Calculated properties

With r2SCAN, we obtain for the (10-11) Pd3Co2 surface (No. 166) (film 9.2 angstroms in thickness) an E_surf of 1.8 J m⁻².
With r2SCAN, we obtain for the (001) orthorhombic NiGe surface (No. 62) (film 11.5 angstroms in thickness) an electron work function of 4.5 eV.